r2SCAN+rVV10 gives (tert-butylimido)tris(dimethylamido)tantalum adsorbed on a full inhibitor layer of butanethiol (bound by BuSH → C4H9S* + ½ H2; 5.9 per nm²), less one molecule per cell, on bare Mo(110) surface (1.54 nm² cell) (remark: its electronic state is in doubt) a minimum interatomic distance between Ta of the adsorbed molecule and H of the inhibitor layer of 3.43 Å, a height of the precursor's Ta relative to the undisturbed layer's topmost non-H atom of 3.6 Å and a net Bader charge of the adsorbed molecule of 0.01 e.